Computed values

We ran DFT (r2SCAN) on P substituting for Co at the Σ9 (221)[1-10] symmetric tilt grain boundary in fluorite CoSi2 (substituting for Co 1.4 Å from the boundary plane, one solute atom per 1.27 nm²) (remark: not checked against measurements) and found that its solute segregation energy, referenced to a substitutional site in bulk CoSi2 (negative values favour segregation) is 0.33 eV.